low-density a-InGaZnO4 (ρ = 5.53 g/cm³), O atom (bonded to 1 Ga and 2 Zn; 1.70 Å from the defect) at an O vacancy holding two H (charge +2; as one H on metal and a hydroxyl; the missing O was bonded to 1 Ga and 2 Zn; nearest metals Ga at 2.1 Å, Zn at 2.2 Å, Zn at 2.5 Å, Zn at 3.3 Å and Ga at 3.9 Å) / LAK on r2SCAN geometries (remark: such values missed their lab check; a learned potential made the glass) / electric quadrupole coupling constant C_Q of the O-17 nucleus 3.36 MHz
Cu (111), bare, reaction Hf(NMe2)4 → Hf(NMe2)3* + NMe2* (Hf(NMe2)4 = tetrakis(dimethylamido)hafnium) at a full inhibitor layer of 1-octanethiol (bound by OctSH → C8H17S* + ½ H2; 6.1 per nm²), less one molecule per cell,, lateral cell area: 1.48 nm² / optB88-vdW//r2SCAN+rVV10 (remark: not checked against measurements; a surface atom is drawn up, over an unknown barrier; from a constrained structure, not a true saddle; the inhibitors move aside, over an unknown barrier) / TS energy relative to separated reactants 6.13 eV / activation energy Ea referenced to the adsorbed state 6.95 eV
amorphous In2O3, O atom (bonded to 3 In at 2.00 to 2.14 Å), defect-free, quenched sample 1 / r2SCAN (remark: such values missed their lab check; a learned potential made the glass) / electric quadrupole coupling constant C_Q of the O-17 nucleus 5.29 MHz / quadrupolar asymmetry 0.38
Si(110) slab with H atoms on the remaining surface sites, band of the Si-H stretch of SiH3 bonded to Si (3 modes per cell) at the reacting site after the step SiH4(g) → SiH3* + H* (at two bonded surface atoms (bare Si and bare Si)), lateral cell size 1.3 nm² / PBEsol (remark: not checked against measurements; the product may have lower forms) / infrared intensity per cell for polarization perpendicular to the surface 25 km/mol
baddeleyite-type hafnia, Hf-site Cd (CdHf), μ_tot(q = -1) = 1 μB, μ_tot(q = -2) = 0 μB / r2SCAN (remark: one charge is never the lowest (negative U); the host also self-traps holes; such energies were too low in their lab check) / vertical absorption energy for exciting a valence band electron to the defect at charge -1 1.35 eV
gas-phase reaction WOF → WF + O / a collision-limit estimate on CCSD(T)//PBE0-D3(BJ) with Lindemann falloff (remark: not checked against measurements) / log10(k_max / s⁻¹) at 300 °C in 100 Pa N2, with k_max an upper bound on the rate constant -58.2
adsorbed SiCl3 on Co/Si-terminated CoSi2(110) / r2SCAN+rVV10//rev-vdW-DF2 (remark: the same calculation in rev-vdW-DF2 missed its lab check) / E_form (ref. HCl(g), SiH4(g), H2(g)) -3.67 eV
gas-phase reaction TeH(OEt) → TeH + OEt / a collision-limit estimate on PBE0-D3(BJ) (remark: not checked against measurements; spin-orbit coupling is treated only roughly) / common logarithm of an upper bound on the high-pressure-limit rate constant in s⁻¹ at 200 °C -2.8 / common logarithm of an upper bound on the high-pressure-limit rate constant in s⁻¹ at 300 °C 0.8 / common logarithm of an upper bound on the high-pressure-limit rate constant in s⁻¹ at 400 °C 3.3
bare Ru(0001), Si atom (bonded to O and 3 C) of intact adsorbed SiMe3(OMe), coverage 0.99 per nm² / r2SCAN on r2SCAN+rVV10 geometries (remark: the hole is probably overscreened in this small cell) / q_Bader(Si) with the core hole (hole charge included) 2.20 e / adsorbate Bader electron gain in the core-hole state (overstates charge transfer) 0.39
an extra Sn atom in amorphous Al2O3, charge +1, mean over cells' lowest sites / r2SCAN (remark: a learned potential made the glass) / atoms-in-molecules (AIM) charge on Sn 0.78 e / N↑ − N↓ 1 μ_B
Ru(CH3C(CH)C(CH2)CH3) adsorbed on Ru/Si-terminated CsCl-type RuSi(110) / r2SCAN+rVV10//rev-vdW-DF2 (remark: the same calculation in rev-vdW-DF2 missed its lab check) / reaction energy of formation from solid ruthenium, gaseous CH4 and gaseous H2 6.42 eV
freestanding (112)-oriented tetragonal ZrO2 (P42/nmc) thin film with a thickness of 8 cation layers, indices w.r.t. 3.6×3.6×5.2 Å cell, O swapped for 2 F on both sides, 2× per side per 37 Å² / r2SCAN+rVV10 (remark: not checked against measurements) / mean d(cation–F) for 1-coordinate F at the surface 1.89 Å / mean QTAIM charge of surface fluorine bonded to 1 cation -0.67 e / average bond length of 2-fold coordinated surface F 2.16 Å / mean Bader charge of 2-coordinate fluorine at the surface -0.77 e / average bond length of 3-fold coordinated surface O 2.07 Å / mean Bader charge of 3-coordinate oxygen at the surface -1.31 e
strontium nickel germanide (SrNi3Ge2) [P63/mmc, No. 194] / RPBE (remark: not checked against measurements) / Sharvin conductance per unit area through the (0001) plane 0.157 ×10¹⁵ S/m² / Sharvin conductance per unit area through the (10-10) plane 0.707 ×10¹⁵ S/m² / Sharvin conductance per unit area through the (11-20) plane 0.687 ×10¹⁵ S/m² / Sharvin conductance per unit area through the (10-11) plane 0.688 ×10¹⁵ S/m² / average Sharvin conductance per unit area over all plane orientations 0.561 ×10¹⁵ S/m²
6-atom Ta cluster on the bare α-Al2O3(0001) surface, unreacted with the surface / PBEsol (remark: the same calculation in r2SCAN+rVV10 missed its lab check; the flat form isn't level) / energy of the heaped or upright form less the flat-lying form 0.01 eV
[RhCl(CO)2]2/Al(CH3)3/H2 thermal ALD process for RhAl on Al/Rh-terminated RhAl(110), doses: 10 Pa for 2 s then 100 Pa for 10 s then 100 Pa for 10 s, with 5 s purges / a mean-field microkinetic model on RPBE//rev-vdW-DF2 (worse than guessing on published processes) (remark: this model missed its lab check; growth from the precursor alone may be false; the model has no sink for the precursor's carbon, so any that stays limits growth; unlimited, CVD-like growth from an endless supply of gas, off the film's composition) / net Al atom uptake per ALD cycle at 300 °C 0.080 atoms/nm² / net Rh atom uptake per ALD cycle at 300 °C 25 atoms/nm² / net Al atom uptake per ALD cycle at 400 °C 12 atoms/nm² / net Rh atom uptake per ALD cycle at 400 °C 110 atoms/nm²
a-In–Ga–Zn–O with cation ratio In:Ga:Zn = 2:1:1, O atom (bonded to 2 In, 1 Ga and 1 Zn; 3.42 Å from the defect) at an O vacancy (charge 0; the missing O was bonded to 2 In, 1 Ga and 1 Zn; nearest metals Zn at 1.4 Å, In at 2.3 Å, In at 2.4 Å, Ga at 2.4 Å and Zn at 3.5 Å) / LAK on r2SCAN geometries (remark: such values missed their lab check; a learned potential made the glass; it may ionize in a larger cell) / electric quadrupole coupling constant C_Q of the O-17 nucleus -2.33 MHz
dissociative (e,2e) reaction of gas-phase TaCl2I leading to neutral TaCl2 and the I⁺ ion / CCSD(T)//ωB97X-D3(BJ) (remark: not checked against measurements; includes a large, rough spin-orbit shift; a ground state's spin is unsure) / thermochemical onset at 0 K 13.48 eV
a-In–Ga–Zn–O with cation ratio In:Ga:Zn = 1:3:6, Zn atom (neighbours O at 1.89, 2.07 and 2.10 Å; nearest metal Ga at 2.79 Å; 1.72 Å from the defect) at an O vacancy (charge +1; the missing O was bonded to 1 Ga and 2 Zn; nearest metals Zn at 1.7 Å, Ga at 1.7 Å, Zn at 2.3 Å, Zn at 2.6 Å and Ga at 3.3 Å) / HSE06 on r2SCAN geometries (remark: not checked against measurements; a learned potential made the glass; the isotropic part lacks core polarization; this form is never the stable one in HSE06) / A_iso(⁶⁷Zn) 207 MHz / ⁶⁷Zn hyperfine tensor eigenvalue closest to zero 196 MHz / ⁶⁷Zn hyperfine coupling Ayy (intermediate-magnitude principal value) 200 MHz / largest-magnitude principal value of the ⁶⁷Zn hyperfine tensor 224 MHz
gaseous Ge(SiMe3)Cl3, name: trichloro(trimethylsilyl)germane / r2SCAN-D4//ωB97X-D3(BJ) (remark: this method's mean absolute error is over its lab check's limit) / IP_vert 9.48 eV
wurtzite zinc oxide, Zn-site Na adjacent to O-site F (NaZn–FO), charge 0, atom: Na with 3 O at 2.16 to 2.18 Å and 1 F at 2.19 Å, part of the defect / PBEsol ΔSCF on r2SCAN geometries (remark: such values missed their lab check, which had only other elements) / Na 1s core-level binding energy shift relative to substitutional Na on the Zn site in charge state -1 0.87 eV
polar orthorhombic Hf0.5Zr0.5O2 (space group Pca2₁), lattice-matched to the polar phase's (111) plane under +2% biaxial strain, own minimum-energy orientation, cation disorder from a single Hf16Zr16O64 SQS / r2SCAN+rVV10 (remark: not checked against measurements) / min(apc, bpc, cpc) 5.082 Å / pseudocubic lattice parameter bpc, with apc ≤ bpc ≤ cpc 5.096 Å / longest pseudocubic axis 5.299 Å
[Zn(H2O)6]²⁺ + C3H2O4²⁻ = [Zn(C3H2O4)(H2O)4] + 2 H2O (aqueous), ligand, in any protonation state: malonate / ωB97M-V/SMD//B3LYP-D4 with 12 explicit outer waters (remark: this method missed its lab check; the method's mean absolute error on like measurements is 1.8 log units) / log10 of the stability constant at 25 °C 5.8 / ΔG°_rxn(25 °C) -32.9 kJ mol⁻¹
Rh(111) with 4.0 F/nm² on the terrace, etch step *RhF + *F → RhF2(g) (the Rh is an adatom, and takes F from the terrace), lateral cell area of 0.99 nm² / r2SCAN+rVV10 (remark: not checked against measurements; r2SCAN+rVV10's magnetism here may be an artefact; the open-shell product is less sure) / energy to desorb the gaseous product 3.40 eV
non-crystalline Ga2O3, Ga atom (neighbours O at 1.89, 1.99, 2.01 and 2.02 Å; nearest metal Ga at 3.10 Å; 2.43 Å from the defect) with the most spin in its sphere at an O vacancy holding two H (charge +1; as one H on metal and a hydroxyl; the missing O was bonded to 3 Ga; nearest metals Ga at 1.9 Å, Ga at 1.9 Å, Ga at 2.5 Å, Ga at 3.3 Å and Ga at 3.5 Å) / r2SCAN (remark: a learned potential made the glass; this form is never the stable one in HSE06) / s-like net spin within the atom's PAW radius 0.189 electrons / p-projected spin density integrated over the atomic PAW sphere 0.095 electrons / atomic d spin population ρd within the PAW radius 0.008 electrons